C$_{4}$H$_{6}$FKN$_{2}$O$_{6}$S (P$\bar{1}$, no. 2), electron carriers by r²SCAN + spin-orbit coupling (remark: The electrons are so heavy that they may hop rather than move in bands, which the calculation assumes) → thermopower at 300 K for a doping level of 1e+18 cm⁻³ -735 μV K⁻¹, thermopower at 300 K for a doping level of 1e+19 cm⁻³ -537 μV K⁻¹, thermopower at 300 K for a doping level of 1e+20 cm⁻³ -338 μV K⁻¹, thermopower at 300 K for a doping level of 1e+21 cm⁻³ -131 μV K⁻¹